Simulation summary

crystal; space group; system; method; remark; result
RuPdInGa; Pmmm, No. 47; -; PBEsol; -; "average DOS within approximately ±0.2 eV of the Fermi level 0.393 states/eV per atom; average Fermi velocity 5.350 10⁵ m/s; G_Hill 58.85 GPa; VRH Young's modulus 158.9 GPa; Drude plasma energy ħω_p averaged over directions 4.879 eV; direction-averaged ρλ 13.88 10⁻¹⁶ Ω m²"
BaZrCu; P4/nmm, No. 129; -; optB88-vdW; -; average DOS within approximately ±0.2 eV of the Fermi level 1.245 states/eV per atom
HfPtAgCu; I-4m2, No. 119; on the lattice of HfPtPdCu; PBEsol; -; "average DOS within approximately ±0.2 eV of the Fermi level 0.455 states/eV per atom; average Fermi velocity 3.168 10⁵ m/s; Drude plasma energy ħω_p averaged over directions 3.308 eV; Drude ħω_p (ab-plane component) 3.695 eV; intraband plasma energy for polarisation parallel to the c axis 2.349 eV; direction-averaged ρλ 20.27 10⁻¹⁶ Ω m²"
α-W2C; P-3m1, No. 164; -; r²SCAN; -; "average DOS within approximately ±0.2 eV of the Fermi level 0.456 states/eV per atom; average Fermi velocity 7.081 10⁵ m/s"
La2PtNiB2N2; P-4m2, No. 115; -; HSE06; -; "average DOS within approximately ±0.2 eV of the Fermi level 0.293 states/eV per atom; G_Hill 86.85 GPa; VRH Young's modulus 222.6 GPa; elastic stiffness constant C11 257.1 GPa; elastic stiffness constant C12 137.3 GPa; elastic stiffness constant C13 104.1 GPa"
Al3TiRh4; P4/mmm, No. 123; -; LDA; -; average DOS within approximately ±0.2 eV of the Fermi level 0.550 states/eV per atom
Ca2Co3Pt; R-3m; -; HSE06; doubtful: the run may have ended in a false, metastable or unconverged electronic or spin state; "average DOS within approximately ±0.2 eV of the Fermi level 0.395 states/eV per atom; spin polarization near the Fermi level -49.51 %; maximum site-projected spin moment 2.004 Bohr magnetons"
Ir2NiSi6; P-3m1, No. 164; on the lattice of Co2NiSi6; PBEsol; -; average DOS within approximately ±0.2 eV of the Fermi level 0.208 states/eV per atom
Zr2NiAs4; P-4m2, No. 115; -; r²SCAN; -; average DOS within approximately ±0.2 eV of the Fermi level 0.297 states/eV per atom
TaNi2Si2; I4/mmm, No. 139; on the lattice of HfNi2Si2; HSE06; -; average DOS within approximately ±0.2 eV of the Fermi level 0.298 states/eV per atom
Pd2CuIn; P4/mmm; -; LDA; -; "average DOS within approximately ±0.2 eV of the Fermi level 0.218 states/eV per atom; average Fermi velocity 6.648 10⁵ m/s"
CaAlGa3; I-4m2, No. 119; -; PBEsol; -; "average DOS within approximately ±0.2 eV of the Fermi level 0.260 states/eV per atom; Drude plasma energy ħω_p averaged over directions 5.105 eV; Drude ħω_p (ab-plane component) 5.836 eV; intraband plasma energy for polarisation parallel to the c axis 3.171 eV; direction-averaged ρλ 17.02 10⁻¹⁶ Ω m²; product of resistivity and electron mean free path in the ab plane 13.37 10⁻¹⁶ Ω m²"
Y2SbTe; R-3m, No. 166; -; r²SCAN; -; "average DOS within approximately ±0.2 eV of the Fermi level 0.393 states/eV per atom; average Fermi velocity 6.753 10⁵ m/s; Drude plasma energy ħω_p averaged over directions 4.409 eV; Drude ħω_p (ab-plane component) 4.528 eV; intraband plasma energy for polarisation parallel to the c axis 4.160 eV; direction-averaged ρλ 19.08 10⁻¹⁶ Ω m²"
Mo2PtNi; P4/mmm; -; rMS-RPBEl; doubtful; "average DOS within approximately ±0.2 eV of the Fermi level 0.886 states/eV per atom; average Fermi velocity 3.061 10⁵ m/s"
Ti2SiC; P4/mmm, No. 123; +1% uniaxial strain along [100], other dimensions held; PBEsol; -; "average DOS within approximately ±0.2 eV of the Fermi level 0.217 states/eV per atom; average Fermi velocity 3.221 10⁵ m/s; E_strained − E_unstrained 1.138 meV/atom; σ (uniaxial, tension positive) 2.812 GPa"
TlInS; Cmcm; -1.6% biaxial strain in the (001) plane; LDA; -; "average DOS within approximately ±0.2 eV of the Fermi level 0.197 states/eV per atom; E_strained − E_unstrained 4.526 meV/atom; direction-averaged in-plane stress σ_ip (positive for tension) -1.857 GPa"